(0001) surface of graphite, one impact of a neutral 36 eV Ar atom, incident along the normal, on a line that passes 0.70 Å from C at the top and 0.72 Å from C at the top, slab at 0 K; r2SCAN molecular dynamics (remark: one trajectory, not a mean); maximum penetration depth of Ar below the topmost surface atom (negative if above it): -0.48 angstrom; closest approach d_min of the incident particle to any C atom: 1.56 angstrom; highest recoil energy among the slab's carbon atoms: 5.87 eV